DFT-r2SCAN gives Au1 La2 Pt6 (R-3m, no. 166) a density of 15.64 g/cm³, an energy above competing phases of -3 meV/atom, a cohesive energy of 5.98 eV/atom and a states at Fermi level of 0.60 per eV per atom.

r2SCAN+U gives F3 Fe2 O1 (C2/m, no. 12) a volume of 11.6 Å³/atom.

DFT-r2SCAN gives LaMnPb (P4/nmm) a net magnetic moment of 0.00 μB/atom.

DFT-PBE gives Hf1 Rb2 S3 (Cmc2_1, no. 36) a formation energy of -1.50 eV/atom.

a learned potential, on a structure that the potential relaxed and DFT didn't predicts that Bi2 Mn3 Pb1 (P6_3/mmc, no. 194) has a volume by a learned potential, on a structure that it relaxed and DFT didn't of 23.50 Å³ per atom, a formation energy by a learned potential, on a structure that it relaxed and DFT didn't of 0.107 eV per atom and an energy above rivals by a learned potential, on a structure that it relaxed and DFT didn't of 107 meV per atom.

DFT-r2SCAN predicts that Sr2CrReO6 (Fm-3m) has a density of 7.11 g/cm³, a cohesive energy of 5.77 eV/atom and a states at Fermi level of 0.257 per eV per atom.

r2SCAN+U gives Ni1 O4 Zn3 (Cm, no. 8) a density of 5.65 g/cm³.

PBEsol+DMFT at 600 K with a fixed double counting, paramagnetic predicts that H1 Sb2 V4 (I4/mmm, no. 139) (double counting: fixed, kelvin: 600) has a paramagnet's gap by DMFT of 0.0 eV, a mass enhancement by DMFT of 1.7, an electronic heat capacity coefficient γ by DMFT, per formula unit of 20.5 mJ/(mol K²), a paramagnet's largest lasting local moment along one axis by DMFT of 0.8 μB and a largest instantaneous local moment along one axis by DMFT of 2.12 μB.